First-principles data

We ran HSE06 (partly with r²SCAN force constants) + 3- and 4-phonon and isotope scattering on InP (remark: not checked against measurements) and found that its mode-averaged phonon scattering rate at 300 K for a frequency of 0.5 THz is 1.2 ns⁻¹, its mode-averaged phonon scattering rate at 300 K for a frequency of 1 THz is 5.3 ns⁻¹, its mode-averaged phonon scattering rate at 300 K for a frequency of 1.5 THz is 4.6 ns⁻¹, its mode-averaged phonon scattering rate at 300 K for a frequency of 2 THz is 17 ns⁻¹ and its mode-averaged phonon scattering rate at 300 K for a frequency of 3 THz is 25 ns⁻¹.

When zinc-blende CdTe in F-43m is calculated with HSE06 (partly with r²SCAN force constants) + 3- and 4-phonon and isotope scattering (remark: not checked against measurements), the mode-averaged phonon scattering rate at 300 K for a frequency of 0.5 THz is 5.5 ns⁻¹, the mode-averaged phonon scattering rate at 300 K for a frequency of 1 THz is 61 ns⁻¹ and the mode-averaged phonon scattering rate at 300 K for a frequency of 1.5 THz is 120 ns⁻¹.